Simulation summary

## Ca2MgHgBi4 in I-4m2
DFT-r2SCAN results
mass density: 8.039 g/cm^3
mean nearest-neighbour distance: 3.175 Å
a-axis length: 4.554 Å
lattice parameter c: 22.73 Å
average Bi-site bond length (first coordination sphere): 3.229 Å

## Ru2Ir2Co in R3m, No. 160
DFT-PBEsol results
mass density: 16.28 g/cm^3
mean nearest-neighbour distance: 2.599 Å
a-axis length: 2.664 Å
lattice parameter c: 32.14 Å
Ir-site bond length averaged over the 12 nearest neighbours: 2.672 Å